Simulation summary

tetragonal Ba₂HfS₄(001)/cubic Si(111) heterostructure, lattice match 3 by r2SCAN+rVV10 with HSE06 band edges -> valence band discontinuity ΔEv (positive if higher in Ba₂HfS₄) -1.71 eV, conduction band discontinuity ΔEc (positive if higher in Ba₂HfS₄) -1.20 eV
tetragonal TeO₂(101)/tetragonal PrOBr(001) heterostructure by r2SCAN+rVV10 with HSE06 band edges (remark: 4f levels left out) -> valence band discontinuity ΔEv (positive if higher in TeO₂) 0.654 eV, conduction band discontinuity ΔEc (positive if higher in TeO₂) -0.600 eV